First-principles data

We ran r2SCAN+rVV10 on Ge2H12B2N2 in P21/c (at 2 GPa) and found that its hole mass (harmonic mean over directions) is 1.336 m_e.
When CBrAs in R3m (-0.5% biaxial strain in the (0001) plane) is calculated with TASK, the hole mass (harmonic mean over directions) is 1.616 m_e.
When RbTe in P-62m (at 0.5 GPa) is calculated with GLLB-SC, the hole mass (harmonic mean over directions) is 1.522 m_e.
When AlScMgTe4 in I-4 (-0.5% uniaxial strain along [110]) is calculated with HSE06 (remark: doubtful), the hole mass (harmonic mean over directions) is 0.920 m_e.